First-principles data

Compound, Symmetry, Functional, Electronic permittivity, Ionic permittivity, Refractive index, Birefringence, Reflectance below the gap, Electronic polarisability [Å³ per formula unit], measured
Sn₂Co₂BaO₇, C2/m, r²SCAN+U and PBEsol+U, 5.14, 12.1, 2.27, 0.051, 0.151, 20.7, -
Ag₃PO₄, R3c, DFT (r2SCAN), 4.18, 11.5, 2.05, 0.009, 0.118, 13.4, "Ag3PO4 (cubic, H2_1 type): refractive index = 1.975 (at 589 nm)"